Within HSE06 on r²SCAN geometries, an In atom (neighbours O at 2.01, 2.03 and 2.16 Å; H at 1.84 Å; nearest metal Zn at 3.27 Å; 1.84 Å from the defect) at an O vacancy holding two H (charge +2; as one H on metal and a hydroxyl; the missing O was bonded to 2 In and 1 Zn; nearest metals In at 2.1 Å, Zn at 2.1 Å, In at 2.2 Å, Ga at 2.9 Å and Zn at 3.4 Å) in amorphous InGaZnO4 (cooled at 3 K/ps) (remark: such values missed their lab check, which had only other elements; a learned potential made the glass) is found to have a ¹¹⁵In NMR quadrupolar coupling parameter C_Q of -267 MHz and an EFG asymmetry parameter η of 0.89. Within r2SCAN meta-GGA, an In atom (bonded to 5 O at 2.06 to 2.19 Å) in a-In-Ga-O (cation ratio In:Ga = 1:1) (defect-free, quenched sample 4) (remark: such values missed their lab check, which had only other elements; a learned potential made the glass) is found to have a ¹¹⁵In NMR quadrupolar coupling parameter C_Q of 261 MHz and an EFG asymmetry parameter η of 0.84.